Computed values

* Au2Ag3NiIn2 intermetallic (space group Amm2, orthorhombic): r2SCAN volume 17.3 Å³ per atom
* Pd2Fe2Co3 intermetallic (space group R3m, rhombohedral): SevenNet-0 (machine-learned potential) elastic constant C44 28.59 GPa, Poisson's ratio (Hill average) 0.386, longitudinal speed of sound in a polycrystal 4.795 km/s, transverse speed of sound in a polycrystal 2.067 km/s, elastic Debye temperature 297.8 K